DFT results

bare (001) surface of C54-TiSi$_2$, surface Ti atom (bonded to 8 Si, and to O of the adsorbate; level with the adsorbate-free surface's top heavy atom) beside intact adsorbed EtOH, 0.64 nm⁻² coverage | r²SCAN ΔSCF on r²SCAN+rVV10 geometries (remark: its lab check passed, but had no case like this; the thin slab distorts; the surface is metastable, as it has a lower form) | XPS chemical shift of Ti 2p3/2 from the substrate component 0.72 eV | ΔBE_initial(Ti 2p3/2) vs. substrate peak 1.06 eV | Ti 2p3/2 core-level shift from the substrate line (final-state part only) -0.34 eV
bare TiN(100), surface Ti atom (bonded to 5 N, and to O of the adsorbate; level with the adsorbate-free surface's top heavy atom; one of 2 alike) beside reacted HCOOH (split into CHO2 (on Ti) and H (on N)), coverage 0.86 per nm² | r²SCAN ΔSCF on r²SCAN+rVV10 geometries (remark: its lab check passed, but had no case like this; other products may be lower) | XPS chemical shift of Ti 2p3/2 from the substrate component 0.25 eV | ΔBE_initial(Ti 2p3/2) vs. substrate peak 0.38 eV | Ti 2p3/2 core-level shift from the substrate line (final-state part only) -0.13 eV
TiO$_2$(101) (anatase, clean surface), surface Ti atom (bonded to 5 O, and to N of the adsorbate; 0.5 Å below the adsorbate-free surface's top heavy atom) beside the adsorbed product of the step Hf(NMe2)4 → Hf(NMe2)3* + NMe2*, 0.86 nm⁻² coverage | PBEsol ΔSCF on r²SCAN+rVV10 geometries (remark: its lab check passed, but had no case like this; the product may have lower forms; less sure, as electrons probably drifted into a level that the hole pulls down; less sure for a transition metal in a compound) | XPS chemical shift of Ti 2p3/2 from the substrate component -0.60 eV
gaseous tetraisopropoxotitanium (Ti(OiPr)4), Ti atom (bonded to 4 O), in the isolated-molecule limit | HSE06 ΔSCF on r²SCAN+rVV10 geometries (remark: less sure for a transition metal in a compound) | Ti 2p3/2 CLS relative to Ti coordinated to 4 Cl in an isolated TiCl$_4$ molecule -2.48 eV